Formula	Space group	Case	Functional	Volume per atom [Å^3/atom]
Pd2Cs4Te3Se	No. 6	-	r2SCAN+rVV10	36
ZrHf5C2P2	No. 38	+3% isotropic strain within the (100) plane	DFT-HSE06	17
Cd6S2SeTe3	No. 8	-1% isotropic strain within the (001) plane	Stillinger-Weber (force field)	29
AlTiB4	No. 191	+3% isotropic strain within the (11-20) plane	CHGNet 0.3.0 (machine-learned potential)	9
PbPd5Sb	No. 123	-	DFT-PBEsol	17
RuB	P-6m2	at 6 GPa	rSCAN	10
Hg2NBr	P63/mmc	-	DFT-r2SCAN	27
Al5In2P3As4	No. 160	P = 2 GPa	MACE-MPA-0+D3(BJ) (machine-learned potential)	23
RhV3Hf2	No. 166	-1% isotropic strain within the (0001) plane	DFT-r2SCAN	16
NaPdAu3C6N6	P312	at 8 GPa	DFT-PBEsol	14
CaCoNi3O8	R-3m	-	DFT-r2SCAN	11
AlZn2AgSe4	No. 6	-	vdW-DF-C09	24